Calculated properties

DFT-PBEsol predicts that orthorhombic In₄AsPSb₂ (P222) (superlattice period 3 + 3) has a ΔH_f of -0.09 eV per atom.

DFT (LDA) gives monoclinic PtPdGeSi (Pm) (superlattice period 1 + 1) (remark: doubtful: it includes the strain energy of another functional's geometry) a ΔH_f of -0.58 eV per atom.

revTPSS predicts that orthorhombic AlIn₃PNSb₂ (Pmm2) (superlattice period 1 + 1) (remark: doubtful: it includes the strain energy of another functional's geometry) has a ΔH_f of 0.05 eV per atom.

Experiment gives SnRb2Cl6 (Fm-3m) a formation enthalpy of -1529 kJ/mol (single crystal, 298 K). DFT-PBEsol predicts that vacancy-ordered double perovskite SnRb₂Cl₆ (Fm3̄m) has a ΔH_f of -1.56 eV per atom.

optB88-vdW predicts that tetragonal AlPt₂LaSi (P4/nmm) (remark: doubtful: it includes the strain energy of another functional's geometry) has a ΔH_f of -1.09 eV per atom.

revPBE+D3(BJ) gives monoclinic MgNa₂GeO₄ (C2/m) (remark: doubtful: it includes the strain energy of another functional's geometry) a ΔH_f of -2.06 eV per atom.

r²SCAN+rVV10 gives orthorhombic NiPdPtFe (Pmmm) (remark: doubtful: it includes the strain energy of another functional's geometry) a ΔH_f of -0.20 eV per atom.

DFT-PBE gives hexagonal IrCo₃ (P6₃/mmc) a ΔH_f of 0.01 eV per atom.

DFT (LDA) predicts that orthorhombic Pd₂GeSi (Pmn2₁) (remark: doubtful: it includes the strain energy of another functional's geometry) has a ΔH_f of -0.57 eV per atom.

DFT-PBEsol predicts that Pt2NiPdGe4 (Pm) (2 + 2 superlattice) (remark: doubtful: it includes the strain energy of another functional's geometry) has a ΔH_f of -0.46 eV per atom.

SCAN predicts that cubic V₄ZrHf (F4̄3m) (superlattice period 1 + 1) (remark: doubtful: it includes the strain energy of another functional's geometry) has a ΔH_f of 0.05 eV per atom.

DFT-PBEsol gives trigonal NbTaN₂ (P3̄m1) a ΔH_f of -1.32 eV per atom.

DFT-PBEsol gives trigonal FeMnPb₄Se₄Te₂ (P3m1) (superlattice period 2 + 2) a ΔH_f of -0.26 eV per atom.

r²SCAN+rVV10 gives orthorhombic Sn₂Ni₂Cu₃Ag (Pmm2) (remark: doubtful: it includes the strain energy of another functional's geometry) a ΔH_f of 0.03 eV per atom.

DFT-PBEsol predicts that MgCuSn (F-43m) has a ΔH_f of -0.20 eV per atom.

DFT (LDA) predicts that In3GaTe2S2 (P3m1) (remark: doubtful: it includes the strain energy of another functional's geometry) has a ΔH_f of -0.44 eV per atom.

revTPSS predicts that SnP (P-3m1) (remark: doubtful: it includes the strain energy of another functional's geometry) has a ΔH_f of 0.00 eV per atom.

PBE+D3(BJ) gives LaGaO3 (Pm-3m) (remark: doubtful: it includes the strain energy of another functional's geometry) a ΔH_f of -2.66 eV per atom.

DFT-PBE predicts that CrMoN2 (P63/mmc) (remark: doubtful: it includes the strain energy of another functional's geometry) has a ΔH_f of -0.42 eV per atom.

MS2 gives orthorhombic Ti₂ZrHfGe₄ (Pmm2) (superlattice period 1 + 1) (remark: doubtful: it includes the strain energy of another functional's geometry) a ΔH_f of -0.57 eV per atom.

rev-vdW-DF2 gives trigonal Zn₂Hg₂Se₂TeS (P3m1) (superlattice period 2 + 2) (remark: doubtful: it includes the strain energy of another functional's geometry) a ΔH_f of -0.37 eV per atom.

PBE+D3(BJ) gives a 2D sheet of Bi₂SeTe₂ a ΔH_f of -0.22 eV per atom.

PET-MAD-S 1.6 (machine-learned potential) predicts that HfTiSiGe (Pm) has a ΔH_f of -0.74 eV per atom.

DFT-PBEsol predicts that monoclinic Nb₂TiHfN₄ (P2/m) has a ΔH_f of -1.60 eV per atom.